First-principles data

crystal  symmetry  case  method  result  expt.
TaRh2B4  Immm  ε_[001] = +0.75%, uniaxial  r²SCAN  density of states within about 0.2 eV of the Fermi level 0.209 states/eV per atom; energy relative to the unstrained cell 0.738 meV/atom; uniaxial stress, positive in tension 3.345 GPa  -
BaLa2Ru  R3m  -  GGA-PBEsol  density of states within about 0.2 eV of the Fermi level 0.729 states/eV per atom  -
Sn3Si6C  Imm2  -  HSE12s  density of states within about 0.2 eV of the Fermi level 0.097 states/eV per atom  -
D022 NbAl3  I4/mmm  -  GGA-PBEsol  density of states within about 0.2 eV of the Fermi level 0.164 states/eV per atom; mean Fermi velocity 2.928 10⁵ m/s; Drude plasma energy (mean over directions) 1.652 eV; Drude plasma energy (along c) 1.729 eV; resistivity times mean free path, ρλ (mean over directions) 74.24 10⁻¹⁶ Ω m²; resistivity times mean free path, ρλ (in the basal plane) 78.34 10⁻¹⁶ Ω m²  -
Ti2VMoN2  Imm2  ε_[001] = -3%, uniaxial  r²SCAN  density of states within about 0.2 eV of the Fermi level 0.662 states/eV per atom; energy relative to the unstrained cell 6.379 meV/atom; uniaxial stress, positive in tension -5.496 GPa  -
ordered Si0.5Sn0.5  Cm  -  r²SCAN  density of states within about 0.2 eV of the Fermi level 0.033 states/eV per atom  -
LaPdCuGa  R3m  -  r²SCAN  density of states within about 0.2 eV of the Fermi level 0.631 states/eV per atom; mean Fermi velocity 4.573 10⁵ m/s; Drude plasma energy (mean over directions) 4.916 eV; Drude plasma energy (in the basal plane) 5.691 eV; Drude plasma energy (along c) 2.781 eV; resistivity times mean free path, ρλ (mean over directions) 12.94 10⁻¹⁶ Ω m²  -
NbZn  P4/mmm  -  optB88-vdW  density of states within about 0.2 eV of the Fermi level 0.507 states/eV per atom; mean Fermi velocity 5.729 10⁵ m/s; Drude plasma energy (mean over directions) 5.705 eV; Drude plasma energy (in the basal plane) 6.550 eV; Drude plasma energy (along c) 3.442 eV; resistivity times mean free path, ρλ (mean over directions) 9.790 10⁻¹⁶ Ω m²  -
ZrNi2Si2  I4/mmm  -  OFR2  density of states within about 0.2 eV of the Fermi level 0.577 states/eV per atom  -
MgNi2P2  I4/mmm  -  LDA  density of states within about 0.2 eV of the Fermi level 0.420 states/eV per atom  -
HfPt2Cu  I4/mmm  -  LDA (VWN)  density of states within about 0.2 eV of the Fermi level 0.366 states/eV per atom; mean Fermi velocity 5.797 10⁵ m/s  -
Sc3CoIn2  P4/mmm  -  WC  density of states within about 0.2 eV of the Fermi level 0.512 states/eV per atom; spin polarisation near the Fermi level -3.66 %; largest spin moment on one atom 0.853 μB  -
Hf3Se4Te2  C2/m  (100)-plane biaxial strain: -4.5%, cell clamped out of plane  HSE06+D3(BJ)  density of states within about 0.2 eV of the Fermi level 0.115 states/eV per atom; energy relative to the unstrained cell 40.04 meV/atom; mean in-plane stress, positive in tension -6.131 GPa  -
YGeS  P4/nmm  -  LDA (VWN)  density of states within about 0.2 eV of the Fermi level 0.338 states/eV per atom  -
Hf3CN2  Immm  at the lattice parameters of Hf3BN2  r²SCAN  density of states within about 0.2 eV of the Fermi level 0.253 states/eV per atom  -
MnN (manganese mononitride)  P-62m  -  GGA-PBEsol  density of states within about 0.2 eV of the Fermi level 0.724 states/eV per atom; spin polarisation near the Fermi level 62.53 %; largest spin moment on one atom 2.204 μB  MnN (θ, tetragonally distorted rocksalt, I4/mmm): ordered moment 3.3 μB (for Mn, 298 K, neutron powder diffraction)
IrPt2Ag  Pmmm  -  PBEsol+SOC  density of states within about 0.2 eV of the Fermi level 1.125 states/eV per atom  -
Zn4La  I4/mmm  -  HSE06  density of states within about 0.2 eV of the Fermi level 0.215 states/eV per atom  -
In4NSb3  R3m  -  LDA  density of states within about 0.2 eV of the Fermi level 0.186 states/eV per atom  -
TiPt4Al  Cmmm  -  GGA-PBEsol  density of states within about 0.2 eV of the Fermi level 0.441 states/eV per atom  -
LaMgAg2In2  P-3m1  -  HISS  density of states within about 0.2 eV of the Fermi level 0.507 states/eV per atom; shear modulus (Hill average) 25.71 GPa; Young's modulus (Hill average) 67.74 GPa; elastic constant C11 110.9 GPa; elastic constant C12 45.81 GPa; elastic constant C13 45.84 GPa  -
Hf2WAl3  R-3m  ε_[0001] = +1.5%, uniaxial  AM05  density of states within about 0.2 eV of the Fermi level 0.657 states/eV per atom; energy relative to the unstrained cell 2.746 meV/atom; uniaxial stress, positive in tension 3.489 GPa  -
NbTiMo2  F-43m  at the lattice parameters of NbWMo2  mBEEF  density of states within about 0.2 eV of the Fermi level 1.026 states/eV per atom; mean Fermi velocity 5.361 10⁵ m/s  -
SrMgZrPt2  I-4m2  at the lattice parameters of SrMgTiPt2  optB86b-vdW  density of states within about 0.2 eV of the Fermi level 0.815 states/eV per atom  -